## cubic rocksalt (B1) AlN with lithium and vanadium substituting 12.5% and 12.5% of the cations, respectively, unstressed, disorder represented by a single Al36Li6V6N48 quasirandom cell
r2SCAN results
remark: not checked against measurements
lattice constant a: 4.066 Å

## perovskite NaTaO3, (111) film at -2% biaxial strain, space group P21/c, pseudocubic axes a ≤ b ≤ c
PBEsol results
remark: not checked against measurements
lattice constant a: 3.850 Å
lattice constant b: 3.863 Å
lattice constant c: 3.863 Å
volume per formula unit: 57.39 Å³
mean bond angle at the anions that join octahedra: 155.3 degrees
largest deviation of a cell angle from 90°: 1.5 degrees

## sphalerite-type GaN with Ca and Sn occupying 12.5% and 12.5% of the cation sublattice, respectively, unstressed, disorder represented by a single Ga36Ca6Sn6N48 quasirandom cell
PBEsol results
remark: not checked against measurements
lattice constant a: 4.641 Å

## scandium-doped ZrO2 in the polar Pca2_1 phase, Sc on 12.5% of cation sites with compensating V_O on 3.12% of O sites, (001) film, +2% biaxial strain, one Zr28Sc4O62 SQS
PBEsol results
remark: not checked against measurements; the polar phase is strongly distorted
lattice constant a: 5.323 Å
lattice constant b: 5.154 Å
lattice constant c: 5.032 Å

## hafnium- and carbon-doped cubic rocksalt Al0.67Sc0.33N (2.08% of cation sites and 2.08% of anion sites, respectively), unstressed, disorder represented by a single Al31Sc16HfCN47 quasirandom cell
r2SCAN+rVV10 results
remark: not checked against measurements
lattice constant a: 4.231 Å

## cubic rocksalt (B1) AlN with indium and gadolinium substituting 16.7% and 16.7% of the cations, respectively, unstressed, disorder represented by a single Al32In8Gd8N48 quasirandom cell
PBEsol results
remark: not checked against measurements
lattice constant a: 4.378 Å

## cubic rocksalt (B1) GaN with lithium and titanium substituting 8.33% and 16.7% of the cations, respectively, unstressed, disorder represented by a single Ga36Ti8Li4N48 quasirandom cell
PBEsol results
remark: not checked against measurements
lattice constant a: 4.229 Å

## layered hexagonal (held flat) AlN with Mg on 12.5% of the cation sites and Hf on 12.5% of the cation sites, with the dopants filling adjacent basal planes in turn, unstrained Al36Mg6Hf6N48 supercell
PBEsol results
remark: not checked against measurements
lattice constant a: 3.420 Å
lattice constant c: 4.194 Å